hafnium manganese arsenide HfMnAs (space group Pnma, no. 62)
functional: DFT-r2SCAN
maximum local magnetic moment: 2.92 μB
J_s: 0.00 T
modulus of the electron spin polarization P(E_F): 0.0 %
lowest energy among non-FM spin configurations, referenced to FM: -14.6 meV per magnetic atom

A15 Zr3Sn
functional: DFT-r2SCAN
maximum local magnetic moment: 0.17 μB
J_s: 0.13 T
modulus of the electron spin polarization P(E_F): 17 %
lowest energy among non-FM spin configurations, referenced to FM: 7 meV per magnetic atom

tantalum iron antimonide TaFeSb (space group Pnma, no. 62)
functional: DFT-r2SCAN
maximum local magnetic moment: 1.87 μB
J_s: 0.00 T
modulus of the electron spin polarization P(E_F): 0.0 %
lowest energy among non-FM spin configurations, referenced to FM: -29 meV per magnetic atom

Li2CrF5 (space group C2/m)
functional: r2SCAN+U
maximum local magnetic moment: 2.38 μB
J_s: 0.00 T
lowest energy among non-FM spin configurations, referenced to FM: -17 meV per magnetic atom